{"compound": "CaLaCo2Ru2", "space_group": "Imm2, No. 44", "method": "GGA-PBEsol", "D_calc [g/cm³]": 8.33, "decomposition energy ΔE_d (compound minus competing phases) [meV per atom]": 105, "density of states at the Fermi level [per eV per atom]": 1.06}
{"compound": "Ti2CrSn4", "space_group": "Cccm, No. 66", "method": "r²SCAN", "D_calc [g/cm³]": 7.13, "decomposition energy ΔE_d (compound minus competing phases) [meV per atom]": 95, "cohesive energy (E_coh) [eV/atom]": 3.82, "density of states at the Fermi level [per eV per atom]": 0.52}